- CrPd2O6 (C2/m), spins alternating (010) planes: r2SCAN+rVV10 volume 11.1 A^3/atom
- FeCo8 (I4/mmm): GGA-PBEsol volume 10.5 A^3/atom
- Ga4N2AsSb (P-4m2): WC (remark: doubtful: it includes the strain energy of another functional's geometry) ΔHf 0.01 eV/atom
- carbon dioxide (Pbcn), at 3 GPa: G0W0+BSE lowest direct exciton binding energy 4.033 eV, refractive index at λ = 589 nm from the Bethe–Salpeter equation 1.509; vs experiment: CO2 (solid, Pa-3) at ambient pressure: refractive index 1.41 (at 589 nm)